Simulation summary

| crystal | symmetry | case | measured | method | remark | result |
|---|---|---|---|---|---|---|
| Co2Cu | P2/m | (001) surface, 18.2 Å film | - | rev-vdW-DF2 | - | work function 5.15 eV |
| cubic In4PN3 | P-43m | - | - | GGA-PBE | - | shear modulus (Hill average) 41.44 GPa; Young's modulus (Hill average) 109.0 GPa; energy of mixing from InP and InN in the F-43m structure 121.2 meV/atom; Poisson's ratio (Hill average) 0.315; Vickers hardness (empirical estimate) 6.258 GPa; longitudinal speed of sound in a polycrystal 5.051 km/s |
| tetragonal Mg2SO(110) slab | P4/mmm | 9.7-Å-thick slab | - | PBE0@PBE | - | ionization energy 6.98 eV |
| tetragonal SnSi9 | I-4m2 | Ga atom occupying a Sn lattice site (Ga_{Sn}), 1 of 5 replaced | - | GGA-PBEsol | - | lattice constant a 3.896 Å; lattice constant c 27.88 Å; mean distance from the doped site to its 4 nearest neighbours 2.405 Å; change in volume per atom -0.832 % |
| orthorhombic aluminium phosphide | Imm2 | neutral P antisite on the Al site (P_{Al}), 32-atom supercell at -1% (110) epitaxial strain | undoped AlP (sphalerite, F-43m): band gap = 2.5 eV (298 K) | GGA-PBE | - | calculated widest gap near the Fermi level 0.983 eV; calculated gap between filled and empty levels 0.000 eV |
| rhombohedral bismuth antimonide(11-20) slab | R3m | 6.7-Å-thick slab | - | LAK | - | ionization energy 4.49 eV |
| tetragonal barium peroxide(110) slab | - | 8.0-Å-thick slab | - | GGA-PBEsol | doubtful: the cell, or its vacuum, may be too small for this result | electron affinity 0.81 eV |
| PtPdSi | I-4m2 | - | - | r²SCAN | - | density of states within about 0.4 eV of the Fermi level 0.398 states/eV per atom |